Computed values

[MACE-MPA-0 (machine-learned potential)] PbTiBr6, sheet, +3.2% uniaxial strain along the shortest lattice vector, other dimensions fixed: E_strained − E_unstrained = 2.115 meV atom⁻¹, σ2D (uniaxial, tensile positive) = 0.356 N/m
[EAM (force field)] Fe3PtNi8 [Pmmm], -3% biaxial strain in the (001) plane: E_strained − E_unstrained = 11.28 meV atom⁻¹, mean in-plane stress σ∥ (positive = tensile) = -5.820 GPa
[PET-OMat-S (machine-learned potential)] TiW4 [C2/m], -2.25% uniaxial strain along [010], other dimensions held: E_strained − E_unstrained = 9.843 meV atom⁻¹, longitudinal stress in uniaxial tension (+) or compression (−) = -8.925 GPa
[DFT (PBE)] ScIn2N3 [Cmc21], +1% uniaxial strain along [001]: E_strained − E_unstrained = 0.512 meV atom⁻¹, longitudinal stress in uniaxial tension (+) or compression (−) = 1.251 GPa
[DFT (PBEsol)] SnWO5 [Amm2], +2% biaxial strain in the (010) plane: E_strained − E_unstrained = 13.89 meV atom⁻¹, mean in-plane stress σ∥ (positive = tensile) = 7.686 GPa
[DFT (PBEsol)] monoclinic Nb3AsP2 [C2, monoclinic], under biaxial strain of +0.8% in the (001) plane: E_strained − E_unstrained = 2.575 meV atom⁻¹, mean in-plane stress σ∥ (positive = tensile) = 3.449 GPa
[DFT (PBE)] tetragonal MgZnO2 [P-4m2, tetragonal], under biaxial strain of +1% in the (001) plane: E_strained − E_unstrained = 0.778 meV atom⁻¹, mean in-plane stress σ∥ (positive = tensile) = 0.953 GPa
[MACE-MPA-0 (machine-learned potential)] monoclinic Ta2TiVC4 [P2/m, monoclinic], under biaxial strain of +1% in the (001) plane: E_strained − E_unstrained = 3.872 meV atom⁻¹, mean in-plane stress σ∥ (positive = tensile) = 5.895 GPa
[r2SCAN+D3(BJ)-ATM] tetragonal InGaAl2N4 [I-4, tetragonal], uniaxially strained by +2.4% along [100], zero transverse strain: E_strained − E_unstrained = 5.678 meV atom⁻¹, longitudinal stress in uniaxial tension (+) or compression (−) = 6.438 GPa
[DFT (PBE)] NbWCN [P3m1], +2.4% biaxial strain in the (0001) plane (remark: doubtful): E_strained − E_unstrained = 24.97 meV atom⁻¹
[DFT (PBE)] CuAu-ordered Ga2AsSb, uniaxially strained by +1% along [001], zero transverse strain: E_strained − E_unstrained = 0.680 meV atom⁻¹, longitudinal stress in uniaxial tension (+) or compression (−) = 0.831 GPa
[SevenNet-l3i5 (machine-learned potential)] Pt2GeSi [P21/m], +1.12% shear strain between [010] and [001]: E_strained − E_unstrained = 0.174 meV atom⁻¹, shear component of the stress tensor = 0.305 GPa
[PET-OMAD-S (machine-learned potential)] cubic Rb2SiF6, uniaxially strained by +1% along [001], zero transverse strain: E_strained − E_unstrained = 0.150 meV atom⁻¹, longitudinal stress in uniaxial tension (+) or compression (−) = 0.291 GPa
[DFT (PBEsol)] rhombohedral Co4Al3Si [R3, rhombohedral], under biaxial strain of +1.6% in the (0001) plane (remark: doubtful): E_strained − E_unstrained = 6.068 meV atom⁻¹, mean in-plane stress σ∥ (positive = tensile) = 5.174 GPa
[MACE-MPA-0 (machine-learned potential)] orthorhombic TaNbW2Mo2 [Amm2, orthorhombic], under biaxial strain of +1.6% in the (100) plane: E_strained − E_unstrained = 14.28 meV atom⁻¹, mean in-plane stress σ∥ (positive = tensile) = 8.349 GPa
[EAM (force field)] monoclinic W2Mo3 [C2/m, monoclinic], uniaxial strain ε = +2% along [001]: E_strained − E_unstrained = 6.271 meV atom⁻¹, longitudinal stress in uniaxial tension (+) or compression (−) = 6.225 GPa
[DFT (PBEsol)] Ge2PBr, sheet, strained -2% along both in-plane axes: E_strained − E_unstrained = 4.902 meV atom⁻¹, average in-plane stress (tensile positive) = -1.980 N/m
[r2SCAN+D3(BJ)] Hf3Zr2S3Se7 [P3m1], +1.5% biaxial strain in the (0001) plane, other dimensions held: E_strained − E_unstrained = 5.145 meV atom⁻¹, mean in-plane stress σ∥ (positive = tensile) = 2.194 GPa
[DFT (PBEsol)] rhombohedral TlBiS2 [R-3m, rhombohedral], uniaxial strain ε = -1.2% along [11-20]: E_strained − E_unstrained = 0.690 meV atom⁻¹, longitudinal stress in uniaxial tension (+) or compression (−) = -0.680 GPa
[MACE-MPA-0 (machine-learned potential)] hexagonal SnSiO4 [P6_3, hexagonal], (0001)-plane biaxial strain: -3%, cell clamped out of plane: E_strained − E_unstrained = 6.325 meV atom⁻¹, mean in-plane stress σ∥ (positive = tensile) = -1.806 GPa
[MACE-MPA-0+D3(BJ) (machine-learned potential)] rhombohedral Sc2Se2Te [R3m, rhombohedral], under biaxial strain of -1.5% in the (0001) plane: E_strained − E_unstrained = 3.653 meV atom⁻¹, mean in-plane stress σ∥ (positive = tensile) = -1.663 GPa
[PET-MAD-S 1.6 (machine-learned potential)] orthorhombic Ba3ZrTi2O9 [Pmm2, orthorhombic], +2.25% shear deformation between [100] and [010]: E_strained − E_unstrained = -0.888 meV atom⁻¹, shear component of the stress tensor = 2.313 GPa
[PET-OMat-S (machine-learned potential)] trigonal Al2InN3 [P-3m1, trigonal], under biaxial strain of -1% in the (0001) plane: E_strained − E_unstrained = 3.209 meV atom⁻¹, mean in-plane stress σ∥ (positive = tensile) = -5.073 GPa
[r2SCAN+D3(BJ)] orthorhombic WMo3S6Te2 [Imm2, orthorhombic], under biaxial strain of -1.5% in the (010) plane: E_strained − E_unstrained = 7.375 meV atom⁻¹, mean in-plane stress σ∥ (positive = tensile) = -3.882 GPa
[DFT (LDA)] ScInN2 [P4/mmm], +3.6% uniaxial strain along [110]: E_strained − E_unstrained = 11.86 meV atom⁻¹, longitudinal stress in uniaxial tension (+) or compression (−) = 8.492 GPa
[PET-OMat-S+D3(BJ) (machine-learned potential)] monoclinic Ga3AlP3As [Cm, monoclinic], (001)-plane biaxial strain: +3%, cell clamped out of plane: E_strained − E_unstrained = 20.80 meV atom⁻¹, mean in-plane stress σ∥ (positive = tensile) = 4.982 GPa
[MACE-MPA-0 (machine-learned potential)] orthorhombic Sc3AlGaN5 [Imm2, orthorhombic], (010)-plane biaxial strain: +2.25%, cell clamped out of plane: E_strained − E_unstrained = 16.08 meV atom⁻¹, mean in-plane stress σ∥ (positive = tensile) = 10.15 GPa
[Stillinger-Weber (force field)] hexagonal ZnSe, (0001)-plane biaxial strain: +2%, cell clamped out of plane: E_strained − E_unstrained = 8.408 meV atom⁻¹, mean in-plane stress σ∥ (positive = tensile) = 2.970 GPa
[DFT (PBE)] orthorhombic InGaAsSb [Pmm2, orthorhombic], under biaxial strain of -0.8% in the (100) plane: E_strained − E_unstrained = 1.256 meV atom⁻¹, mean in-plane stress σ∥ (positive = tensile) = -0.836 GPa
[SevenNet-l3i5 (machine-learned potential)] SrCaFe2O6 [P4/mmm], +3% biaxial strain in the (100) plane, other dimensions held: E_strained − E_unstrained = 17.54 meV atom⁻¹, mean in-plane stress σ∥ (positive = tensile) = 7.692 GPa
[MACE-MPA-0 (machine-learned potential)] FePd2PtNi4 [P4mm], +2.25% uniaxial strain along [001]: E_strained − E_unstrained = 2.795 meV atom⁻¹, longitudinal stress in uniaxial tension (+) or compression (−) = 3.180 GPa
[SevenNet-0 (machine-learned potential)] orthorhombic MnPtNi2 [Pmm2, orthorhombic], (001)-plane biaxial strain: +2%, cell clamped out of plane (remark: doubtful: this method may have relaxed the cell to another structure than the given one): E_strained − E_unstrained = 9.595 meV atom⁻¹, mean in-plane stress σ∥ (positive = tensile) = 6.365 GPa